Simulation summary

According to vdW-DF-cx, SrCa$_3$Mg (Pm$\bar{3}$m) has a density of states within about 0.4 eV of the Fermi level of 1.118 states/eV per atom.
At the vdW-DF-C09 level, HfNbZn$_2$ (P4/mmm) shows a density of states within about 0.4 eV of the Fermi level of 0.662 states/eV per atom.
According to DFT-r2SCAN, Au$_3$CuGa$_2$ (Pmmn) has a density of states within about 0.4 eV of the Fermi level of 0.308 states/eV per atom.
At the DFT-r2SCAN level, a neutral interstitial N atom (N$_{\mathrm{i}}$) in Mg$_2$YPd$_5$ (I4/mmm) (32-site supercell) shows a density of states within about 0.4 eV of the Fermi level of 0.290 states/eV per atom.
According to BEEF-vdW, a neutral vacancy on the Sc sublattice (VSc) in CaScCu$_2$Ge$_2$ (P$\bar{3}$m1) (24-site supercell) has a density of states within about 0.4 eV of the Fermi level of 0.374 states/eV per atom.
At the DFT-PBEsol level, Fe substituting for Hf (6-fold site) in Hf3Si2 (P4/mbm) (1 in 18) shows a density of states within about 0.4 eV of the Fermi level of 0.616 states/eV per atom, a spin polarisation near the Fermi level of 0.06 %, a net spin moment of the cell of 1.441 μB and a largest spin moment on one atom of 1.915 μB.
At the DFT (LDA) level, cubic potassium hexabromoiridate shows a density of states within about 0.4 eV of the Fermi level of 0.763 states/eV per atom.
At the DFT-HSE06 level, neutral Si on the Zn site (SiZn) in CaAgZnSi$_2$ (I$\bar{4}$m2) (25-site supercell) shows a density of states within about 0.4 eV of the Fermi level of 0.170 states/eV per atom.
At the DFT-HSE06 level, a substitutional Na impurity at the Sr site (Na$_{\mathrm{Sr}}$) in alpha-Sr$_2$VO$_4$ (I4/mmm) (1 of 10 replaced) shows a density of states within about 0.4 eV of the Fermi level of 0.092 states/eV per atom, a spin polarisation near the Fermi level of 100 %, a net spin moment of the cell of 4 μB and a largest spin moment on one atom of 0.755 μB.
At the rMS-RPBEl level, neutral Au on the Ca site (AuCa) in CaMg$_2$Au$_2$ (P4/mmm) (30-site supercell) (remark: doubtful: the cell's symmetry or starting geometry may have kept it from a lower structure) shows a density of states within about 0.4 eV of the Fermi level of 0.410 states/eV per atom.
At the DFT-r2SCAN level, a neutral Sn-on-Si antisite (site 9 of 10) in SnGe3Si10 (R3m) (42-atom cell) shows a density of states within about 0.4 eV of the Fermi level of 0.072 states/eV per atom.
According to DFT (LDA), a substitutional vanadium impurity at the Nb site in Nb$_3$S$_4$ (P6$_3$/m) (1 of 12 replaced) has a density of states within about 0.4 eV of the Fermi level of 0.459 states/eV per atom.
According to DFT-PBEsol, TiNbMoAl (P4mm) has a density of states within about 0.4 eV of the Fermi level of 0.570 states/eV per atom.
At the DFT-PBEsol level, neutral Ru on the Ge site (RuGe) in LaNiRuGe$_2$ (I$\bar{4}$m2) (25-site supercell) shows a density of states within about 0.4 eV of the Fermi level of 0.679 states/eV per atom.
At the DFT-HSE06 level, a neutral interstitial H atom (H$_{\mathrm{i}}$) in MgPt$_2$Zn$_2$Ga$_2$ (R$\bar{3}$m) (28-site supercell) shows a density of states within about 0.4 eV of the Fermi level of 0.227 states/eV per atom.
At the r2SCAN-L level, a neutral Cu-on-Ni antisite (site 2 of 4) in RhNi4CuAl6 (Amm2) (24-atom cell) shows a density of states within about 0.4 eV of the Fermi level of 0.375 states/eV per atom.
According to rMS-RPBEl, IrSn (P$\bar{3}$m1) has a density of states within about 0.4 eV of the Fermi level of 0.428 states/eV per atom.
At the r2SCAN-L level, Y3Ag2Al (P4/mmm) shows a density of states within about 0.4 eV of the Fermi level of 0.719 states/eV per atom.
At the HSE12s level, neutral Ga on the Ca site (GaCa) in CaPt$_2$Ga$_2$ (P4/nmm) (30-site supercell) shows a density of states within about 0.4 eV of the Fermi level of 0.315 states/eV per atom.
According to DFT-HSE06, IrRh6Pd (P4/mmm) has a density of states within about 0.4 eV of the Fermi level of 0.882 states/eV per atom.
At the optB88-vdW level, Ta$_2$W$_2$Se$_5$Te$_3$ (P1) shows a density of states within about 0.4 eV of the Fermi level of 0.497 states/eV per atom.
At the SCAN level, a neutral vacancy on the P sublattice (VP) (8-fold site) in CaRh$_4$P$_3$ (P4/mmm) (32-site supercell) shows a density of states within about 0.4 eV of the Fermi level of 0.321 states/eV per atom.
According to DFT-PBEsol, Zr$_6$CoAs$_2$ (P31m) has a density of states within about 0.4 eV of the Fermi level of 0.837 states/eV per atom.
According to DFT-PBEsol, SrMg6La5 (C2/m) has a density of states within about 0.4 eV of the Fermi level of 1.020 states/eV per atom.